Simulation summary

1. the gas-phase dissociative electron attachment e⁻ + SiMe3(NH2) → SiMe3⁻ + NH2: CCSD(T)//ωB97X-D3(BJ) (remark: not checked against measurements) 0 K thermochemical limit for the reaction 3.73 eV
2. Si3Ge (P-4m2) containing 1.5×10²¹ As atoms/cm³ in place of 4.17% of the Si atoms, ordered alloy, periodic array of neutral dopants, site beside 2 Si and 2 Ge, at the undoped r2SCAN lattice, site symmetry mm2, no spin-orbit coupling: TASK on r²SCAN geometries (remark: the same calculation in HSE06 missed its lab check; another form is close in energy, and other methods may prefer it) calculated electron-induced band gap change in the pristine host (jellium model, equal carrier density) -0.044 eV
3. OH-terminated α-cristobalite SiO2(101) bearing 4.9 single Si–OH groups per square nanometer, O atom (in Cl3H2MoO2; bonded to H and Mo; donating an H bond to O; one of 2 alike) of the adsorbed product of the step O-MoOCl3* + H2O → O-MoCl3(OH)2* (earlier: MoOCl4 binds at O-H and loses Cl as HCl), adsorbate coverage of 0.61 per nm²: r²SCAN on r²SCAN+rVV10 geometries (remark: the product may have lower forms) ground-state q_Bader(O) -1.07 e, O Bader charge (core-hole state, incl. hole charge) -0.73 e, adsorbate's uptake of Bader electrons in response to core ionisation (overstates the charge transfer) 0.19, range of initial-state O 1s core-level shifts among like atoms (max − min) 0.13 eV
4. the gas-phase dissociative ionization e⁻ + AuCl → Au + Cl⁺ + 2 e⁻: PBE0-D3(BJ)//ωB97X-D3(BJ) (remark: not checked against measurements) 0 K thermochemical limit for the reaction 15.88 eV
5. 2×1-reconstructed Si(001), otherwise H-terminated, reaction Cl* + H* → HCl(g) (recombinative desorption) at the two atoms of one dimer (Si-Cl and Sn-H), A = 2.36 nm² per surface cell: RPBE//r²SCAN+rVV10 (remark: not checked against measurements) reaction energy including product desorption 1.67 eV, pre-desorption reaction energy (to adsorbed products) 1.69 eV, product desorption energy -0.02 eV
6. dangling bond on an N atom bonded to three Al, near the Al2O3–Al0.25Ga0.75N(0001) interface, depth 1.3 Å in the Al0.25Ga0.75N, N-polar (000-1) face against Al2O3, interface 2: HSE (remark: one site in one model; shallow levels aren't counted) most stable defect charge state with the Fermi energy at the valence-band maximum of Al0.25Ga0.75N 1 e, lowest-energy charge state with the Fermi level at the Al0.25Ga0.75N CBM -1 e
7. bond scission of adsorbed CH2C(C)C that gives CHC(C)C* and H* on nickel (111): harmonic transition-state theory on RPBE//rev-vdW-DF2 base-10 logarithm of the forward reaction rate constant in s⁻¹ at 200 °C -0.3, base-10 logarithm of the forward reaction rate constant in s⁻¹ at 300 °C 2.0, base-10 logarithm of the forward reaction rate constant in s⁻¹ at 400 °C 3.6, base-10 logarithm of the per-site reverse rate constant in s⁻¹ at 300 °C and unit coverages 8.5
8. thermal ALD of RhAl on Al/Rh-terminated RhAl(110) from Rh(acac)3, then AlH3(N(CH3)3), doses: 10 Pa for 2 s then 100 Pa for 10 s, with 5 s purges, acac: acetylacetonate: a mean-field microkinetic model on r²SCAN+rVV10//rev-vdW-DF2 (worse than guessing on published processes) (remark: this model missed its lab check; the model has no sink for the precursor's carbon, so any that stays limits growth; the cycles deposit an excess of the co-reactant's metal, with solid Al2O3 favoured; the co-reactant alone keeps depositing its own metal) net growth per cycle (GPC) of Al at 200 °C 53 atoms/nm², net growth per cycle (GPC) of Rh at 200 °C 0.00 atoms/nm², net growth per cycle (GPC) of Al at 300 °C 11000 atoms/nm², net growth per cycle (GPC) of Rh at 300 °C 0.00 atoms/nm², net growth per cycle (GPC) of Al at 400 °C 470000 atoms/nm², net growth per cycle (GPC) of Rh at 400 °C 0.00 atoms/nm²